## LiTlZrF₆ in P312, trigonal, +1.5% biaxial strain parallel to (0001)
PBEsol results
total (electronic + ionic) dielectric constant: 10.2

## KAgZn3SO3 in Cm
PBEsol results
remark: doubtful
total (electronic + ionic) dielectric constant: 16.6